Sr2CuTiO5 (P4/mmm) was studied in constrained RPA (on PBEsol's bands without spin), where its constrained-RPA on-site interaction U for the frontier d manifold equals 2.8 eV, its U/W (cRPA, frontier d bands) equals 2.29 and its ratio of the intersite electron-transfer energy cost to the hopping-induced orbital broadening equals 2.61.